Computed values

HSE06 on r2SCAN geometries run on low-density a-InGaZnO4 model with ρ = 5.24 g·cm⁻³, O atom (neighbours Ga at 1.82 Å (which has 4 O), In at 2.10 Å (4 O), In at 2.12 Å (5 O); 3.36 Å from the defect) at an O vacancy holding one H (charge 0; as H on metal; the missing O was bonded to 1 In and 2 Zn; nearest metals Zn at 1.8 Å, In at 1.9 Å, Zn at 2.1 Å, Zn at 2.5 Å and Zn at 3.2 Å) (remark: not checked against measurements; a learned potential made the glass; this form is never the stable one in HSE06) finished: isotropic ¹⁷O hyperfine constant a_iso = -58.7 MHz, ¹⁷O hyperfine principal value (smallest in magnitude) = -47.4 MHz, ¹⁷O hyperfine tensor eigenvalue of second-largest magnitude = -47.5 MHz, largest-magnitude ¹⁷O A-tensor principal component = -81.1 MHz